Computed values

| Crystal | Space group | Functional | Calculated smallest direct gap [eV] | Median energy of the optical transitions [eV] |
|---|---|---|---|---|
| Pb3MgSe2Te2 | Cmm2 | hybrid DFT (HSE06) | 1.093 | 3.162 |